First-principles data

PBE+D3(BJ) predicts that ordered Cd0.5Zn0.5Te (#156) (+1.5% biaxial strain in the (0001) plane, other dimensions held) has a hole mass (harmonic mean over directions) of 0.188 m_e, an energy relative to the unstrained cell of 4.172 meV/atom and a mean in-plane stress, positive in tension of 1.400 GPa.